Computed values

formula; space group; system; functional; remark; result
monoclinic hafnium oxide; P21/c, monoclinic; B in an interstitial position, charge 0, spin 1/2, about C1 symmetry, nucleus: Hf with 7 O at 2.04 to 2.23 Å, 2.97 Å from the atom with the most spin; DD-PBE0 on HSE06 geometries; "hardly checked against measurements for such a metal; this charge is never the stable one; the orbital term is left out, and may be large; the isotropic part lacks core polarization"; "¹⁷⁷Hf Fermi contact hyperfine interaction 25.9 MHz; axial part (A∥ − A_iso)/2 of the ¹⁷⁷Hf hyperfine tensor 1.34 MHz"
bare Mo(110) surface; -; "reaction MoO2Cl2 → MoO2Cl* + Cl* at a full inhibitor layer of pivalic acid (bound by tBuCOOH → C5H9O* + O* + ½ H2; 2.6 per nm²), less one molecule per cell,, 1.54 nm² periodic slab, gas held at 10 Pa"; transition-state theory on rev-vdW-DF2//r2SCAN+rVV10; "not checked against measurements; an upper limit; with estimated vibrations"; "log10 of the net rate per site in s⁻¹ at 250 °C, ignoring competing reactions 4.2; log10 of the net rate per site in s⁻¹ at 400 °C, ignoring competing reactions 4.2; log10 of the net rate per site in s⁻¹ at 550 °C, ignoring competing reactions 4.1"
β-Ga2O3; C2/m; Pt on Ga's site, on the Ga site with 6 O neighbours at a mean 2.00 Å, net spin 1 μB at charge 0 and 0 μB at charge -1; HISS; "the host also self-traps holes; such values missed their lab check"; luminescence band width at 0 K for capture of a hole by the defect with charge -1 0.59 eV
aqueous conversion of [Ga(HO2)2(H2O)4]⁺ (octahedral, singlet, ligand bound by 2 O, protonated at O ×2) to [Ga(HO2)2(H2O)3]⁺ (trigonal bipyramidal, singlet, ligand bound by 2 O, protonated at O ×2); -; "balanced by liquid water; ligand, in any protonation state: peroxide"; r2SCAN-D4/SMD//B3LYP-D4 with no outer waters; not checked against measurements; standard Gibbs energy change (ΔG°, 25 °C) 18.8 kJ mol⁻¹
SiFN(CH3)2(ads) → N(CH3)2(ads) + SiF(ads) on Mo3Si(110) with Si termination; -; -; harmonic transition-state theory on rev-vdW-DF2; this method missed its lab check on barriers; "log10 k_fwd (s⁻¹) at 200 °C 6.1; log10 k_fwd (s⁻¹) at 300 °C 7.5; log10 k_fwd (s⁻¹) at 400 °C 8.5; log10 of the reverse rate coefficient in s⁻¹ per surface site at 300 °C, for unit coverages of the reacting species 10.2"
(101) surface of α-cristobalite SiO2 with a single-silanol density of 4.9 nm⁻²; -; "Cl atom (in Cl3HHfLaO2; bonded to Hf and La) of the adsorbed product of the step La-O-H* + HfCl4 → La-O-HfCl3* + HCl (earlier: LaCp3 binds at O-H and loses Cp as CpH, then H2O replaces the grafted group's Cp with OH, releasing CpH (twice)), coverage 0.61 × 10¹⁴ cm⁻²"; HSE06 ΔSCF on r2SCAN+rVV10 geometries; "its lab check passed, but had no case like this; the product may have lower forms"; Cl 2p3/2 binding energy (referenced to the vacuum level of the adsorbate-free surface, calibrated to one measured line) 204.88 eV
clean p(2×2)-reconstructed Si(100) surface with asymmetric dimers; -; band of the antisymmetric deformation of CH3 bonded to Si (6 modes per cell) at the reacting site after the step SiMe3Cl → SiMe3* + Cl*, cell area 1.2 nm²; r2SCAN+rVV10; the product may have lower forms; "minimum harmonic wavenumber among the band's modes 1426 cm⁻¹; harmonic frequency ω of the band's highest-frequency mode 1448 cm⁻¹"
hydroxylated TiO2 (anatase) (001), 4.7 terminal OH/nm^2; -; "reaction O-H* + (O)2TiCl2* → (O)3TiCl* + HCl (later ligand exchange; following O-H* + TiCl4 → O-TiCl3* + HCl and then O-H* + O-TiCl3* → (O)2TiCl2* + HCl; the grafted Ti is bonded to two O of the surface), 1.28 nm² surface cell"; RPBE//r2SCAN+rVV10; "not checked against measurements; may be largely strain"; "overall reaction energy, products separated 0.92 eV; ΔE_r to the adsorbed product state, prior to desorption 1.10 eV; desorption energy of the gas-phase product -0.18 eV"
OC(O)C(O)O* dissociation to OC(O)CO* + O* at the (111) surface of copper; -; -; rev-vdW-DF2; this method missed its lab check; energy barrier for the surface reaction from the adsorbed initial state 1.22 eV
clean (110) GaP; -; "reaction PH3(g) → PH2* + H* (dissociative adsorption; PH2 goes to the Ga atom and H to the P atom) at two bonded surface atoms (bare Ga and bare P), 1.25 nm² supercell"; r2SCAN+rVV10; charges from the smooth valence density; "QTAIM charge on the reacting Ga atom at the transition state 0.84 e; QTAIM charge on the reacting H atom at the transition state 0.05 e"
F-atom loss on electron ionization of gaseous CF3SF5 (products: SF5CF2⁺ + F + 2 e⁻); -; parent molecule: trifluoromethylsulfur pentafluoride; r2SCAN-D4//ωB97X-D3(BJ); not checked against measurements; 0 K thermochemical limit for the reaction 14.28 eV
zinc oxide (ZnO); -; missing Zn atom paired with Ga substituting for Zn, charge +1, spin 1, about Cs symmetry, nucleus: O with 4 Zn at 1.96 to 1.98 Å, 3.02 Å from the atom with the most spin, mean of 2 alike; r2SCAN on HSE06 geometries; -; "e²qQ/h for ¹⁷O -0.68 MHz; net unpaired spin inside the atomic Voronoi polyhedron 0.041 electrons"